With DFT-r2SCAN, we obtain for Y2Ti2Co15 in R-3m a worst-axis resistivity scaling figure of merit ρ0 × λ of 21.0 ×10⁻¹⁶ Ω m² and a current spin polarization of 63 %. With DFT-r2SCAN, we obtain for Ca8Rh3Pd2 in No. 65 a worst-axis resistivity scaling figure of merit ρ0 × λ of 30.0 ×10⁻¹⁶ Ω m². With DFT-r2SCAN, we obtain for Zr3Ru2In in No. 123 a worst-axis resistivity scaling figure of merit ρ0 × λ of 24.5 ×10⁻¹⁶ Ω m². With DFT-r2SCAN, we obtain for Y4MgZn5 in P4/mmm a worst-axis resistivity scaling figure of merit ρ0 × λ of 23.4 ×10⁻¹⁶ Ω m².